DFT results

pair of neutral Ta and Au atoms in vacuum, lowest electronic state found, relative to the separate atoms by scalar-relativistic ωB97M-V (remark: not checked against measurements) -> interatomic potential at 1 Å 305.3 eV
RhSi in P213, free-standing 1.06 nm diameter [100] nanowire, 32 atoms per repeat, as Rh16Si16 by RPBE on rescaled r²SCAN geometries (remark: not checked against measurements) -> formation energy per atom relative to the parent bulk crystal at 0 K 0.433 eV/atom, excess energy per unit nominal surface area at 0 K 1.39 J m-2
elementary step NbCl₄* + * → NbCl₃* + Cl* on NbSi₂(101̄2) with Si termination by harmonic transition-state theory on rev-vdW-DF2 (remark: this method missed its lab check on barriers; the surface itself rearranges; the saddle is mainly another motion than the bond's breaking) -> lg(k_rev/s⁻¹) at 300 °C, site-normalised, unit coverages 5.3
α-cristobalite SiO₂ cut along the (101) plane and hydroxylated to 4.9 Q³ Si–OH groups per nm², etch step (*O)2Si(OH)2 + HCOOH(g) → (*O)Si(OCHO)(OH)2 + *OH (HCOOH breaking the Si-O back bond; once the site has reacted with 1 H2O), 1.63 nm² cell by r²SCAN+rVV10 -> vacuum-referenced highest occupied eigenvalue of the slab prior to the step -8.41 eV, pre-reaction lowest unoccupied energy level of the slab with respect to vacuum -1.82 eV, difference in outward supercell dipole between the transition state and the starting surface (TS minus surface) 0.65 e Å
β-Si₃N₄(0001) with NH₂ and NH coverages of 6.0 and 6.0 nm⁻², band of the Si-N stretch of NH2 bonded to Si (mixed with the motion of the slab's own bonds; 2 modes per cell) at the reacting site before the step N-H* + SiMe2(NMe2)2 → N-SiMe2(NMe2)* + HNMe2, 1.5 nm² cell by rev-vdW-DF2 (remark: such values missed their lab check in r2SCAN+rVV10) -> intensity-weighted average harmonic wavenumber 811 cm-1
thermal ALD of CoAl on Al/Co-terminated CoAl(110) from Co2(CO)8, then Al(CH3)2Cl, then H2, doses: 10 Pa for 2 s then 100 Pa for 10 s then 100 Pa for 10 s, with 5 s purges by a mean-field microkinetic model on r²SCAN+rVV10//rev-vdW-DF2 (worse than guessing on published processes) (remark: this model missed its lab check; growth from the precursor alone may be false; the model has no sink for the precursor's carbon, so any that stays limits growth; the slab's lower magnetic state isn't used; unlimited, CVD-like growth from an endless supply of gas, off the film's composition, with solid C favoured; not yet steady) -> net Al loading per cycle at T = 100 °C 0.019 atoms/nm², net Co loading per cycle at T = 100 °C 0.27 atoms/nm²
CH₃N(CH₂)CH₂CH₂N(CH₃)CH₃ on Si-terminated CoSi₂(111) by RPBE//rev-vdW-DF2 (remark: the same calculation in rev-vdW-DF2 missed its lab check) -> ΔEf (vs. CH₄(g), NH₃(g), H₂(g)) 7.88 eV
amorphous In-Ga-Zn oxide (In:Ga:Zn = 1:3:2), In atom (with a share of the trapped electrons; neighbours O at 2.07, 2.18, 2.26 and 2.29 Å; nearest metal Ga at 2.70 Å; 1.71 Å from the defect) at an O vacancy (charge 0; the missing O was bonded to 2 In and 1 Ga; nearest metals Ga at 1.6 Å, In at 1.7 Å, In at 2.2 Å, Zn at 2.7 Å and Ga at 2.7 Å) by DFT-r2SCAN (remark: a learned potential made the glass) -> sphere-projected s population difference for the same atom (defective minus defect-free) 0.08
Si₂N₂O in No. 36, Fe_Si, charge +1, spin 3/2, about C1 symmetry, nucleus: N with 2 Si at 1.75 to 1.76 Å and 1 Fe at 1.79 Å, 1.79 Å from the atom with the most spin by r²SCAN on HSE06 geometries (remark: the ground state is unsure) -> quadrupolar coupling constant CQ for nitrogen-14 1.58 MHz, spin-up minus spin-down electron count in the atom's Voronoi cell 0.157 electrons
HfAl₃ in No. 139, Clᵢ, D022 structure by RPBE (remark: not checked against measurements; a host atom left its site as it relaxed; may not be converged with the cell's size) -> formation energy above that of the most favorable Cl site, at the Al-rich extreme where the formation energy of a native defect falls to zero 1.75 eV, formation energy above that of the most favorable Cl site, at the Hf-rich extreme where the formation energy of a native defect falls to zero 1.81 eV, formation energy relative to the most stable Cl site, at the midpoint of the chemical potential range 1.45 eV
clean Si(100)-p(2×2) with buckled dimers, C atom (bonded to H and 2 C; one of 2 alike) of intact adsorbed Pt(MeCp)Me3, coverage 0.85 per nm² by r²SCAN on r²SCAN+rVV10 geometries (remark: partly dissociated, with a bond stretched by over 18%; at best metastable, as a reacted form is lower) -> ground-state QTAIM charge of C 0.01 e, range of initial-state C 1s core-level shifts among like atoms (max − min) 0.21 eV
Cl_Ni at the (011) twin boundary of MnP-type NiSi, one solute atom per 0.66 nm² by RPBE (remark: not checked against measurements) -> E_seg at the most stable segregation site, relative to a substitutional site in bulk NiSi (negative if bound) -0.71 eV
outdiffusion of hydrogen at the NiSi₂(111) surface with Si termination, 2.0 H atoms/nm², from its most stable site 2.58 to 5.16 Å deep to that up to 2.58 Å deep by RPBE on rescaled rev-vdW-DF2 geometries (remark: not checked against measurements) -> overall activation energy (no ZPE) 0.24 eV
dissociation of adsorbed RhCl(PF₃)₂ into adsorbed Rh(PF₃)₂ and Cl on H-precovered Rh(111) (12.7 H atoms per nm²), 1.57 nm² cell by optB88-vdW//rev-vdW-DF2 (remark: the same calculation in rev-vdW-DF2 missed its lab check on clean surfaces' barriers) -> forward activation barrier from the adsorbed reactant 0.29 eV, apparent activation barrier, referenced to the gas-phase reactant -2.74 eV, TS energy shift, covered minus clean surface, gas-referenced 0.59 eV
gas-phase electron-impact dissociative ionization e + ZrHCl₃ → ZrHCl₂⁺ + Cl + 2e by r²SCAN-D4//ωB97X-D3(BJ) (remark: not checked against measurements) -> Eth (thermochemical, 0 K) 12.72 eV
HfO₂ in No. 29, Hᵢ–Hᵢ complex, charge +1, spin 1/2, about C1 symmetry, nucleus: Hf with 7 O at 2.05 to 2.22 Å, 4.63 Å from the atom with the most spin by r²SCAN on HSE06 geometries (remark: this charge is never the stable one; the electron may be partly the host's own) -> spin-up minus spin-down electron count in the atom's Voronoi cell 0.014 electrons